ZnIrTaMg in F-43m, cubic
functional: PBEsol
atomic volume: 15.4 Å³/atom

Sn₄Ni₂Pd in C2/m, monoclinic, (001) facet, 10.1 Å thick layer
functional: r²SCAN
average nearest-neighbor distance: 2.582 Å
slab thickness d between the centres of the outermost atoms: 8.472 Å
shortest interatomic contact: 2.467 Å